## elpasolite Cs₂NaFeCl₆
r²SCAN+U+rVV10 and HSE06 results
highest polar longitudinal frequency: 309 cm-1

## calcite-type InBO₃
r²SCAN results
highest polar longitudinal frequency: 1389 cm-1

## rhombohedral potassium lithium bismuth oxide KLi₆BiO₆ (R3̄m, no. 166)
r²SCAN results
highest polar longitudinal frequency: 679 cm-1

## orthorhombic lithium manganese oxide Li₃MnO₄ (Pmn2₁, no. 31)
r²SCAN+U and HSE06 results
highest polar longitudinal frequency: 893 cm-1

## Mg3CdO4 (Pmmm)
r²SCAN results
highest polar longitudinal frequency: 667 cm-1

## triclinic Rb₂Li₂GeO₄ (P1̄, no. 2)
r²SCAN results
highest polar longitudinal frequency: 793 cm-1

## HgBeS2 (Pna21)
r²SCAN results
highest polar longitudinal frequency: 581 cm-1

## trigonal rubidium indium molybdenum oxide RbInMo₂O₈ (P3̄m1, no. 164)
r²SCAN results
remark: has imaginary modes
highest polar longitudinal frequency: 976 cm-1

## CrPO4 (Imma)
r²SCAN+U and HSE06 results
highest polar longitudinal frequency: 1295 cm-1

## monoclinic LaCrSbO₆ (Cc, no. 9)
r²SCAN+U and HSE06 results
highest polar longitudinal frequency: 743 cm-1

## monoclinic Na₂Fe(SO₄)₂·2H₂O (P2₁/c, no. 14)
r²SCAN+U and HSE06 results
highest polar longitudinal frequency: 3427 cm-1

## BaCrTeO6 (C2)
r²SCAN and HSE06 results
highest polar longitudinal frequency: 741 cm-1

## hexagonal Nd₃UO₆Cl₃ (P6₃/m, no. 176)
r²SCAN results
highest polar longitudinal frequency: 601 cm-1

## orthorhombic Cs₂MoO₄
r²SCAN results
highest polar longitudinal frequency: 908 cm-1

## Mg2TaN3 (Cmc21)
r²SCAN results
highest polar longitudinal frequency: 873 cm-1

## trigonal barium calcium phosphide BaCa₂P₂ (P3̄m1, no. 164)
r²SCAN and r²SCAN+rVV10 results
highest polar longitudinal frequency: 324 cm-1

## rhombohedral Te (R3̄, no. 148)
r²SCAN and r²SCAN+rVV10 results
highest polar longitudinal frequency: 147 cm-1

## rhombohedral rubidium lutetium oxide RbLuO₂ (R3̄m, no. 166)
r²SCAN results
highest polar longitudinal frequency: 501 cm-1

## ilmenite-type CaSnO₃
r²SCAN results
highest polar longitudinal frequency: 650 cm-1

## rhombohedral strontium iridium oxide Sr₄IrO₆ (R3̄c, no. 167)
PBEsol+U results
highest polar longitudinal frequency: 551 cm-1

## Cu4ZnFeGe2S8 (Amm2)
r²SCAN and HSE06 results
highest polar longitudinal frequency: 383 cm-1

## C4H6CdClN2O4P (P-1)
r²SCAN and r²SCAN+rVV10 results
highest polar longitudinal frequency: 3497 cm-1

## monoclinic Sr₂P₂S₆ (P2₁/c, no. 14)
r²SCAN results
highest polar longitudinal frequency: 626 cm-1

## rhombohedral magnesium cobalt fluoride MgCoF₆ (R3̄, no. 148)
r²SCAN+U and HSE06 results
highest polar longitudinal frequency: 727 cm-1

## cubic TaMnIrAl intermetallic (F4̄3m, no. 216)
r²SCAN results
highest polar longitudinal frequency: 362 cm-1

## triclinic C₁₀H₂₄CdCl₂N₄S₂ (P1̄, no. 2)
r²SCAN and r²SCAN+rVV10 results
highest polar longitudinal frequency: 3368 cm-1

## dolomite-type SrSn(BO₃)₂ (R3̄, no. 148)
r²SCAN results
highest polar longitudinal frequency: 1392 cm-1

## Nb3Cl8 (P-3m1)
r²SCAN+rVV10 and HSE06 results
highest polar longitudinal frequency: 401 cm-1

## monoclinic CsFeP₂O₇ (P2₁/c, no. 14)
r²SCAN+U and HSE06 results
highest polar longitudinal frequency: 1252 cm-1

## rhombohedral hafnium niobium oxide HfNb₃O₆ (R3̄, no. 148)
r²SCAN results
highest polar longitudinal frequency: 777 cm-1

## cubic barium palladium hafnium oxide Ba₂PdHfO₆ (Fm3̄m, no. 225)
r²SCAN results
highest polar longitudinal frequency: 693 cm-1

## tetragonal ordered ZnSe₀.₂S₀.₈ (I4̄m2, no. 119)
r²SCAN results
highest polar longitudinal frequency: 335 cm-1